| Formula | Symmetry | System | Theory | Remark | Result |
|---|---|---|---|---|---|
| 4-atom Re nanocluster on ML h-BN | - | lowest-energy isomer identified, without surface reaction | PBEsol | the same calculation in r2SCAN+rVV10 missed its lab check; the flat form isn't level | energy per atom to break the cluster up completely into isolated adatoms on the surface 4.08 eV; binding energy of one atom to the rest of the adsorbed cluster, relative to an isolated adatom (positive if bound) 5.83 eV; energy per atom above the bulk-metal reference 4.61 eV; binding energy per atom relative to free atoms (positive = bound) 4.18 eV; fragmentation energy into adsorbed clusters of 2 and 2 atoms 5.15 eV |
| CH3C(CH2)CH3 adsorbed on Al/Ru-terminated RuAl(110) | - | - | optB88-vdW//rev-vdW-DF2 | the same calculation in rev-vdW-DF2 missed its lab check on binding energies | harmonic free energy of adsorption at 10 Pa and 200 °C 0.09 eV; harmonic free energy of adsorption at 10 Pa and 300 °C 0.37 eV; harmonic free energy of adsorption at 10 Pa and 400 °C 0.63 eV |
| amorphous InGaZnO4 generated with a cooling rate of 3 K/ps | - | Ga atom (bonded to 4 O; 3.57 Å from the defect) at an O vacancy with one H 3.6 Å away (charge -1; as H on metal; the missing O was bonded to 2 In and 1 Zn; the metals nearest to the vacant site are Zn at 1.4 Å, Ga at 1.5 Å, In at 2.4 Å, Zn at 2.9 Å and Zn at 3.5 Å) | HSE06 on r2SCAN geometries | such values missed their lab check; a learned potential made the glass; metals trap two of the electrons, and in HSE06 such forms are almost never as stable as charge +1 | ⁷¹Ga quadrupolar coupling constant C_Q -29.9 MHz |
| clean Al(111) | - | Si atom (in SiH3; bonded to 3 H, and to Al of the surface) of the adsorbed product of the step SiH4 → SiH3* + H*, θ = 0.91 nm⁻² | PBEsol ΔSCF on r2SCAN+rVV10 geometries | not checked against measurements; the product may have lower forms | work-function-corrected Si 2p3/2 binding energy shift vs. Si with 4 bonded H neighbours in SiH4 vapour (Φ of the adsorbate-free surface added) -3.67 eV |
| diamond (111) face with all other surface sites capped by H atoms | - | reaction H2O(g) → OH* + H* (dissociative adsorption) at two neighbouring top atoms (bare C and bare C), surface cell area 0.88 nm² | r2SCAN+rVV10 | - | d_O-C (new bond, final state) 1.44 Å; d_H-C (new bond, final state) 1.10 Å |
| a-Si3N4 with F and NH (rearranged) plus 3.4 adsorbed HF per nm² | - | removal of one surface atom as NH3(g), surface unit cell of 1.16 nm² | HSE06//r2SCAN+rVV10 | not checked against measurements; a rebuilt layer, which a real surface needn't reach; an upper bound; one patch of a glass that a learned potential made | lowest-energy removal cost among the sites examined, any ligands taken off the surface 0.61 eV |
| iridium | No. 225 | (100) cleavage with H occupying interstitial sites on the fracture plane, 13.54 H atoms/nm² (1 per primitive in-plane cell), charge-neutral supercell, cleaved between atomic layers 1.92 Å apart | PBEsol on rescaled r2SCAN geometries | - | segregation energy per H atom from the bulk to the relaxed fracture surface (negative for an embrittler) -1.86 eV; relative change in relaxed cleavage energy compared with the pristine crystal -60.9 % |
| amorphous In-Zn oxide (In:Zn = 5:1) | - | O atom (bonded to 3 In and 1 Zn; 2.85 Å from the defect) at an O vacancy holding one H (charge -1; as H on metal; the missing O was bonded to 4 In; nearest metals In at 1.9 Å, In at 2.0 Å, In at 2.3 Å, In at 2.9 Å and Zn at 3.7 Å) | LAK on r2SCAN geometries | such values missed their lab check; a learned potential made the glass; it may ionize in a larger cell; metals trap two of the electrons, and in HSE06 such forms are almost never as stable as charge +1 | ¹⁷O C_Q 4.29 MHz |
| W growth on W(110) by thermal ALD, half-cycle A: W(CH3)6, half-cycle B: O3 | - | doses: 10 Pa for 2 s then 100 Pa for 10 s, with 5 s purges | a mean-field microkinetic model on r2SCAN+rVV10//rev-vdW-DF2 (worse than guessing on published processes) | this model missed its lab check; the growth of metal is probably false, as such processes give oxides; the model has no sink for the precursor's carbon, so any that stays limits growth; saturation is unsure, as dense layers rebuild the surface | low-temperature edge of the ALD window for temperatures scanned from 50 to 400 °C 250 °C |
| titanium trialuminide | No. 139 | free-standing (112) slab, 1.37 nm thick,, TiAl3-type structure, 6-atomic-layer film | RPBE on rescaled r2SCAN geometries | functionals differ widely on its moments | maximum atomic magnetic moment 0.00 μB |
| silicon vacancy close to the Si(001)/Si2N2O interface | - | site with 4 bonded Si neighbours, 3.5 Å into Si from interface 2 | TASK | one site in one model; shallow levels aren't counted; a nearby site is lower; a lower state of another sort isn't counted; includes a wider rearrangement of the stack; the carrier is trapped on other atoms nearby; its rebonding leaves an atom further out short of a bond | charge state of lowest formation energy with E_F at the silicon valence band edge 1 e; q at E_F = E_CBM of Si -2 e |
| O diffusion toward the bulk at the Si-terminated PtSi(011) surface | - | lattice setting b < a < c, most weakly held atom of the O overlayer at 5.1 × 10¹⁴ atoms/cm² (4 per cell), the remaining atoms left on the surface, initial state the most stable site at depth ≤ 2.37 Å, final state the most stable site at depth 2.37–4.73 Å | rev-vdW-DF2 | not checked against measurements; the layer reconstructs the surface, and other reconstructions may be lower; a whole plane shifted sideways, so it may depend on the slab's size; metastable, as a structure with a displaced host atom lies over 1 eV lower | attempt frequency at 300 °C 5.8e+12 s⁻¹ |
| diffusion of the interstitial F along the (112)[1-10] symmetric tilt grain boundary in C11b WSi2 | - | - | RPBE | not checked against measurements | E_m along [1-10] 1.50 eV; E_m along [11-1] 1.58 eV; excess migration barrier over bulk for the easiest direction 1.23 eV; migration barrier in the easiest direction minus the bulk's, plus the segregation energy -2.00 eV |
| zinc-blende boron phosphide | No. 216 | Ta(B), q = +2, Ta displaced from the lattice site after relaxation | r2SCAN + T-matrix | not checked against measurements | lowest resonance frequency of phonon scattering from scattering phase shifts, sharp and broad resonances alike 3.0 THz |
| amorphous In-Ga oxide (In:Ga = 1:1) | - | In atom (neighbours O at 2.13, 2.15, 2.18 and 2.31 Å; H at 1.78 Å; nearest metal Ga at 3.18 Å; 1.78 Å from the defect) at an O vacancy holding one H (charge -1; as H on metal; the missing O was bonded to 2 In and 2 Ga; nearest metals Ga at 2.3 Å, In at 2.3 Å, Ga at 2.5 Å, In at 2.7 Å and Ga at 2.8 Å) | r2SCAN ΔSCF | not checked against measurements; a learned potential made the glass; it may ionize in a larger cell; metals trap two of the electrons, and in HSE06 such forms are almost never as stable as charge +1; without the cell's charged background, about 0.2 eV higher per unit of positive charge | core-electron binding energy shift ΔCEBE of In 3d from the In mean in the defect-free film -0.09 eV |
| Ba-doped antipolar orthorhombic Pbca HfO2 with 6.25% Ba on the cation sites and 3.12% charge-compensating O vacancies on the O sites | - | epitaxial constraint: polar phase (111), biaxial strain +2%, orientation of lowest energy for this phase, 1 SQS, Hf30Ba2O62 | PBEsol | not checked against measurements | total energy relative to the ferroelectric orthorhombic (Pca2_1) film -9.9 meV per formula unit |
| 4H-silicon carbide | - | Va(C)-Si(C) complex, kk configuration on C sites, total magnetic moment 0 μ_B for q = +2 and 1 μ_B for q = +1 | HISS | - | generalized coordinate change ΔQ, charge states +2/+1 1.89 amu^½ Å; largest atom displacement on changing charge state, +2/+1 0.25 Å |
| regular Al–O bond near the Al2O3/Si(001) interface | - | 1.8 Å into the amorphous Al2O3 from interface 1, the upper (001) face of Si against Al2O3, total charge 0, reaction: Al-O + H2O → Al-OH + H-O | r²SCAN | one path at one site in one model; an end point may not be fully relaxed; not checked against measurements | final-state energy relative to the isolated neutral site and gas-phase H2O -0.52 eV |
| beta-gallium(III) oxide | - | N(O)-Cl(O) complex, charge +1, spin 1/2, on the O site with 3 Ga at a mean 1.91 Å and the O site with 3 Ga at a mean 1.87 Å, about C1 symmetry, nucleus: O with 3 Ga at 1.84 to 1.97 Å, 2.67 Å from the atom with the most spin | r2SCAN on HSE06 geometries | - | nuclear quadrupole coupling constant of ¹⁷O 5.14 MHz; spin density integrated over the atom's Voronoi cell 0.064 electrons |
| monoclinic zirconium dioxide | - | Te(O), charge +1, spin 1/2, on the O site with 3 Zr at a mean 2.09 Å, about C1 symmetry, nucleus: Te with 2 O at 2.40 to 2.64 Å and 4 Zr at 2.60 to 2.96 Å, part of the defect and with the most spin | r2SCAN on HSE06 geometries | this charge is never the stable one; the isotropic part lacks core polarization; in a test radical the isotropic part was over 25% off the all-electron value | A_iso(¹²⁵Te) -59.5 MHz; anisotropic ¹²⁵Te hyperfine constant b (A∥ = a + 2b) -674 MHz |
| clean Pd(111) | - | ordered monolayer of the amine C6H7N (R-NH2 → RNH2*, R = phenyl), Γ = 5.09 molecules nm⁻², 2/cell | r2SCAN+rVV10 on rev-vdW-DF2 geometries | not checked against measurements; r2SCAN+rVV10's magnetism here may be an artefact | work function of the bare surface 5.35 eV |
| low-cristobalite SiO2(101) (single-silanol coverage: 4.9 nm⁻²) | - | band of the rock of CH3 bonded to N (mixed with the rock of CH3 bonded to C; the lower in wavenumber of 2 such; 2 modes per cell) at the reacting site before the step O-Hf(NEtMe)(OH)2* + H2O → O-Hf(OH)3* + HNEtMe (earlier: Hf(NEtMe)4 binds at O-H and loses NEtMe as HNEtMe, then H2O replaces the grafted group's NEtMe with OH, releasing HNEtMe (twice)), 1.6 nm² supercell | r2SCAN+rVV10 | such values missed their lab check in r2SCAN+rVV10 | harmonic vibrational frequency of the band's lowest mode 1100 cm^-1; harmonic wavenumber of the highest mode in the band 1120 cm^-1 |
| ZrCl4 adsorbed on hydroxylated MgO(111), with 13.1 bridging OH per nm² | - | coverage 1.09 per nm², intact | HSE06-D3//r2SCAN+rVV10 | not checked against measurements | electronic adsorption energy ΔE_ads, exothermic negative -3.01 eV |
| initially clean Rh(111) after adsorption of 1.3 F atoms per nm² | - | reaction 1/2 F2(g) → F(surface), surface unit cell of 0.75 nm² | r2SCAN+rVV10 | this method missed its lab check; its electronic state is in doubt; r2SCAN+rVV10's magnetism here may be an artefact | avg. reaction energy, zero to current coverage -2.86 eV |